Computed values

Crystal  Space group  Theory  Result
ZrPd₃In₂ intermetallic  P3̄m1  DFT-r2SCAN  mean Bader atomic volume of zirconium 13.6 Å3; mean Bader atomic volume of palladium 19.5 Å3; mean Bader atomic volume of indium 17.1 Å3
LiFeP₂O₇  P2₁  r2SCAN+U  C46 -9.2 GPa
CaMg2Au8  C2/m  DFT-r2SCAN  elastic shear modulus 28.7 GPa; Young's modulus E 79.0 GPa; Poisson's ratio (μ) 0.37; theoretical density 13.8 g/cc; B 104 GPa; universal elastic anisotropy index 0.65
HfTi2MnCo8  R3m  DFT-r2SCAN  magnetisation μ0M 1.01 T; DOS spin polarization at EF -39 %